Within transition-state theory on ωB97M-V//r2SCAN+rVV10, the reaction [C8H18O3P]* + Mo(CO)6 → [C8H18O3P]Mo(CO)5* + CO at a full inhibitor layer of octylphosphonic acid (bound by OctPO3H2 → OctPO3H2*; 4.5 per nm²), less one molecule per cell, on amorphous Al2O3 with 7.2 OH per nm² (1.11 nm² cell, gas at 10 Pa) (remark: not checked against measurements; one patch of a glass that a learned potential made; the reference layer relaxed to a lower form; the slab has a lower form; with estimated vibrations) is found to have an Arrhenius activation energy of the reaction from the adsorbed state at 250 °C of 1.63 eV, a common logarithm of the forward reaction rate coefficient (per second, from the adsorbed state) at 250 °C of -3.4, a log10 of the backward rate constant (s⁻¹) at 250 °C of 10.0 and a log10 of the reaction probability per surface collision at 250 °C of -14.3.